Computed values

r²SCAN predicts that an isolated Si impurity in α-tungsten monoboride has a heat of solution of silicon on the boron sublattice of 1.63 eV, an E_sol(Si_B) at the solubility limit of 2.10 eV and a volume change per Si atom substituting for B of 7.5 Å3.